First-principles data

Q: What does r²SCAN give for double perovskite Ca2ScTaO6?
A: The square root of the a-axis mean-square displacement of Ca at 298 K is 0.082 Å, the rms displacement of Ca along the b axis at 298 K is 0.079 Å, the root mean square atomic displacement (Ca, ∥ c, 298 K) is 0.086 Å, the square root of the a-axis mean-square displacement of Sc at 298 K is 0.063 Å, the rms displacement of Sc along the b axis at 298 K is 0.061 Å and the root mean square atomic displacement (Sc, ∥ c, 298 K) is 0.064 Å.

Q: What does r²SCAN give for diterbium trisulfide (space group Pnma, orthorhombic)?
A: The square root of the a-axis mean-square displacement of Tb at 298 K is 0.077 Å, the rms displacement of Tb along the b axis at 298 K is 0.072 Å, the root mean square atomic displacement (Tb, ∥ c, 298 K) is 0.087 Å, the square root of the a-axis mean-square displacement of S at 298 K is 0.080 Å, the rms displacement of S along the b axis at 298 K is 0.081 Å and the root mean square atomic displacement (S, ∥ c, 298 K) is 0.084 Å.

Q: What does r²SCAN give for K2CdO2 (space group Pbcn)?
A: The square root of the a-axis mean-square displacement of O at 298 K is 0.134 Å, the rms displacement of O along the b axis at 298 K is 0.128 Å and the root mean square atomic displacement (O, ∥ c, 298 K) is 0.106 Å.

Task: estimate the r²SCAN result for CoIn3 (space group P4_2/mnm, tetragonal).
Answer: root mean square atomic displacement (Co, ∥ c, 298 K) 0.083 Å, 298 K rms displacement ⟨u_⊥c²⟩^(1/2) of cobalt atoms 0.076 Å, root mean square atomic displacement (In, ∥ c, 298 K) 0.114 Å and 298 K rms displacement ⟨u_⊥c²⟩^(1/2) of indium atoms 0.106 Å

Task: estimate the r2SCAN+rVV10 result for Mg3BiSb (space group P3m1, trigonal).
Answer: root mean square atomic displacement (Mg, ∥ c, 298 K) 0.136 Å, 298 K rms displacement ⟨u_⊥c²⟩^(1/2) of magnesium atoms 0.146 Å, root mean square atomic displacement (Bi, ∥ c, 298 K) 0.110 Å, 298 K rms displacement ⟨u_⊥c²⟩^(1/2) of bismuth atoms 0.136 Å, root mean square atomic displacement (Sb, ∥ c, 298 K) 0.108 Å and 298 K rms displacement ⟨u_⊥c²⟩^(1/2) of antimony atoms 0.127 Å

Q: What does r²SCAN give for Ba3CaIr2O9 (space group P-3m1, trigonal)?
A: The root mean square atomic displacement (O, ∥ c, 298 K) is 0.092 Å and the 298 K rms displacement ⟨u_⊥c²⟩^(1/2) of oxygen atoms is 0.092 Å.

Q: What does r2SCAN+U give for Sr2Mn3(HPO4)2(PO4)2 (space group P2_1/c, monoclinic)?
A: The square root of the a-axis mean-square displacement of O at 298 K is 0.109 Å, the rms displacement of O along the b axis at 298 K is 0.116 Å and the root mean square atomic displacement (O, ∥ c, 298 K) is 0.098 Å.

Q: What does r2SCAN+rVV10 give for Y4SnTe4 (space group C2/m, monoclinic)?
A: The square root of the a-axis mean-square displacement of Te at 298 K is 0.096 Å, the rms displacement of Te along the b axis at 298 K is 0.095 Å and the root mean square atomic displacement (Te, ∥ c, 298 K) is 0.097 Å.